| Compound | Symmetry | System | Functional | Average volume per atom [Å³/atom] |
|---|---|---|---|---|
| Ni₂CoCuIn₈ | No. 89 | - | PET-OMat-S (machine-learned potential) | 19.3 |
| Sr₂Cu₂Cr₂TeS₅ | No. 6 | - | DFT (r2SCAN) | 20.7 |
| Mn₂NiSn₃ | No. 65 | - | BEEF-vdW | 18.9 |
| RbCrSnSe₄ | No. 1 | P1 chemical order, 56% hetero-pairs | DFT (PBEsol) | 28.6 |